Task: estimate the HSE06 result for SrCaPd6Ga in Cm.
Answer: density of states within about 0.4 eV of the Fermi level 0.251 states/eV per atom and energy of mixing from Ca2Pd6Ga and Sr2Pd6Ga in the C2/m structure 2.971 meV/atom

Task: estimate the r2SCAN+SOC result for Ag substituting for Pt (site 1 of 5) in NbPt12Zn3 in P4/mmm (1 in 24) (remark: doubtful: it includes the strain energy of another functional's geometry).
Answer: substitution energy 1.33 eV

Q: What does PBEsol give for a film, in (101) orientation, of BaCo2N2 (thickness ≈ 8 Å, indices referred to the ordered cell, Zn substituted for the outermost Co)?
A: The mean distance to the nearest neighbour is 1.933 Å, the height between the outermost atoms is 6.345 Å and the distance from a replaced site to the nearest atom of the rest of the film is 1.851 Å.

Q: What does PBEsol give for a Cd substitutional on Sc in Ba2ScAgO4 in P4/mmm (1 in every 4 substituted)?
A: The substitution energy is 7.92 eV.

Q: What does LDA give for a Sb substitutional on Se in Rb2Cd2OSe2 in C2/m (1 in every 8 substituted) (remark: doubtful)?
A: The net spin moment of the cell is 0.331 μB and the largest spin moment on one atom is 0.176 μB.

Task: estimate the HSE06 result for the (10-10) surface of YPt2Sn in P63/mmc (11.7 Å film) (remark: doubtful: it includes the strain energy of another functional's geometry).
Answer: surface energy 1.73 J/m2

Q: What does r2SCAN give for SrNiAgGe(100) surface in P4/nmm (4.0 Å slab)?
A: The calculated band gap is 0.00 eV.

Task: estimate the PET-OMAD-S (machine-learned potential) result for a Te substitutional on S (site 4 of 4) in TaPt3S4Se4 in P3m1 (1 in every 12 substituted) (remark: doubtful: it includes the strain energy of another functional's geometry).
Answer: substitution energy 0.95 eV

Task: estimate the r2SCAN result for a neutral missing S atom (site 2 of 4) in Cu4MnSi2S7 in P1 (28 atoms per supercell, pure elements as reference).
Answer: defect formation energy 2.96 eV

Task: estimate the r2SCAN result for a neutral missing Sr atom (site 1 of 2) in Sr3TiCr2O9 in P3m1 (45 atoms/cell).
Answer: density of states within about 0.4 eV of the Fermi level 0.403 states/eV per atom, net spin moment of the cell 0.004 μB and largest spin moment on one atom 1.626 μB

Q: What does r2SCAN give for Zr2InAl(110) surface in Pmmm (7.5 Å slab)?
A: The density of states within about 0.2 eV of the Fermi level is 0.912 states/eV per atom.

Q: What does PBEsol give for neutral antisite Se on the Sn sublattice (next to 3 S and 3 Se) in Pb3SnS3Se in Cm (48 atoms per supercell, pure elements as reference)?
A: The defect formation energy is 1.72 eV.

Task: estimate the HSE06 result for Pb2Sn2SSe3(110) surface in P4mm (9.0 Å slab).
Answer: calculated band gap 0.95 eV

Q: What does r2SCAN+D3(BJ) give for Sn2O3 in C2/m (remark: doubtful)?
A: The hole mass (harmonic mean over directions) is 1.042 m_e.

Q: What does BEEF-vdW give for a neutral missing Ti atom in TiCo in Pnma (32-atom host supercell, Co-rich regime) (remark: doubtful: it includes the strain energy of another functional's geometry)?
A: The defect formation energy is 2.01 eV.

Task: estimate the SCAN result for a neutral Li interstitial in Al3P2As in Pm (48-atom cell).
Answer: calculated widest gap near the Fermi level 1.586 eV and calculated gap between filled and empty levels 0.000 eV